Calculated properties

cubic MgZrPd2 in Fm-3m, #225 by r²SCAN+D3(BJ)-ATM -> DOS near E_F (about ±0.2 eV) 0.605 states/eV per atom, average band velocity magnitude at E_F 5.478 10⁵ m/s
V2S3 in R-3c, (10-11) surface, 9.3 Å film by DFT-r2SCAN -> DOS near E_F (about ±0.2 eV) 0.666 states/eV per atom
monoclinic Ag2Al(010) in P2_1/m, #11, film 7.5 angstroms in thickness by DFT-r2SCAN -> DOS near E_F (about ±0.2 eV) 0.256 states/eV per atom
hexagonal TaNiGa(11-20) in P-6m2, #187, film 4.1 angstroms in thickness by optPBE-vdW -> DOS near E_F (about ±0.2 eV) 0.972 states/eV per atom